Formula & Space group & System & Method & Remark & Result \\
\hline
HfTa3C4 & R-3m & neutral Hf-on-Ta antisite (site 1 of 2), 32-atom cell & RPBE & - & average DOS within approximately ±0.4 eV of the Fermi level 0.283 states/eV per atom \\
Pb4Hf2ZrSnO12 & Amm2 & - & DFT (PBE) & - & calculated band-gap energy 2.31 eV \\
fluorite-type platinum dialuminide & Fm3̄m & neutral Al vacancy (VAl), 48-atom cell, Al-rich & rev-vdW-DF2 & doubtful: it includes the strain energy of another functional's geometry & energy of formation 2.38 eV \\
wurtzite SnC & P63mc & - & DFT (PBEsol) & - & mean atomic volume 16.3 A^3/atom \\